Simulation summary

1. Ti₃Ir₂AgGaAl₂ [Amm2]: DFT (PBEsol) DOS within ~0.2 eV of EF 0.488 states/eV per atom, GH 85.26 GPa, Hill Young's modulus EH 219.6 GPa, Hill-averaged Poisson ratio 0.288, polycrystalline P-wave velocity 5.570 km s⁻¹, polycrystalline transverse sound velocity 3.040 km s⁻¹
2. ordered Sr₀.₅Ca₁.₅AuSb [P-4m2]: HSE06 hybrid DFT formation enthalpy -0.95 eV/atom
3. In₂B₂O₄SeS [Cm]: r²SCAN+D3(BJ) directionally averaged hole effective mass (harmonic mean) 1.611 mₑ
4. Sn7Ge6Si3 [Pm]: SevenNet-l3i5 (machine-learned potential) formation enthalpy 0.06 eV/atom